First-principles data

formula; theory; net magnetization [Bohr magnetons per atom]
cubic YbH2; DFT-r2SCAN; 0.00